A neutral Y-on-Ni antisite (site 2 of 4) in Y3Ni8Ag (space group Cm) (36-atom cell) was studied in PBEsol (remark: doubtful: it relaxed to a cell whose proportions differ from the given one's by over 8%), where its average DOS within approximately ±0.4 eV of the Fermi level equals 0.765 states/eV per atom.
Within LDA, Sr₅Ca (space group #189) is found to have an average DOS within approximately ±0.4 eV of the Fermi level of 1.563 states/eV per atom.